Calculated properties

CsKNa2Te2 (P4mm), +2.4% biaxial strain in the (110) plane / PET-OMat-S (machine-learned potential) / E_strained − E_unstrained: 3.617 meV/atom / mean in-plane stress (negative in compression): 0.586 GPa
CsK2Rb2F5 (C2/m), -1% uniaxial strain along [001] / r2SCAN+D3(BJ)-ATM / E_strained − E_unstrained: 0.173 meV/atom / uniaxial normal stress (compression negative): -0.255 GPa
Cd2HgSe3 (Cc), -0.75% biaxial strain in the (001) plane / MACE-MPA-0 (machine-learned potential) / E_strained − E_unstrained: 0.748 meV/atom / mean in-plane stress (negative in compression): -0.527 GPa
SrCu2O2 (I41/amd), -2% uniaxial strain along [001] / PBEsol+D3 / E_strained − E_unstrained: 3.106 meV/atom / uniaxial normal stress (compression negative): -3.660 GPa
CuMoNbTi (F-43m), -1% equibiaxial strain in (001) / PET-MAD-S 1.6 (machine-learned potential) / E_strained − E_unstrained: 1.049 meV/atom / mean in-plane stress (negative in compression): -1.167 GPa
In5GaAl2O12 (P1), +3% biaxial strain in the (100) plane, other dimensions held / DFT-r2SCAN / E_strained − E_unstrained: 23.61 meV/atom / mean in-plane stress (negative in compression): 9.984 GPa
Al5AsGaP5 (Cm), -2% equibiaxial strain in (001) / SCAN+rVV10 / E_strained − E_unstrained: 9.833 meV/atom / mean in-plane stress (negative in compression): -3.923 GPa
parascandolaite (F3KMg), under +1.12% shear between [001] and [110] / DFT-r2SCAN / E_strained − E_unstrained: 0.275 meV/atom / shear stress component: 0.580 GPa
CGe7 (Amm2), -0.8% equibiaxial strain in (001) / PET-MAD-S 1.6 (machine-learned potential) / E_strained − E_unstrained: 1.071 meV/atom / mean in-plane stress (negative in compression): -1.096 GPa
Be5Pt (F-43m), -2.4% biaxial strain in the (001) plane / AM05 / E_strained − E_unstrained: 15.20 meV/atom / mean in-plane stress (negative in compression): -12.11 GPa
CaFHO (R3m), +0.8% equibiaxial strain in (0001) / DFT-r2SCAN / E_strained − E_unstrained: 0.704 meV/atom / mean in-plane stress (negative in compression): 1.023 GPa
B1 OSr, +2.4% equibiaxial strain in (110), other strain components zero / WC / E_strained − E_unstrained: 12.44 meV/atom / mean in-plane stress (negative in compression): 4.878 GPa